formula & case & functional & remark & segregation energy from its most stable site in bulk RuAl (negative if bound) [eV] \\
\hline
interstitial O at the asymmetric 52.2° grain boundary (3 -4 0)/(2 -11 10) (Σ75) in CsCl-type RuAl & site ranked 3 of 127 from the most stable by a learned potential, 0.75 solute atoms per nm² & r2SCAN meta-GGA & not checked against measurements & -1.72 \\